Computed values

α-germanium monotelluride, hafnium dopant on a germanium site by DD-RSH-CAM => nearest-neighbour Hf–Te distance, charge state +2 2.89 Å, Hf off-site displacement, q = +2 0.39 Å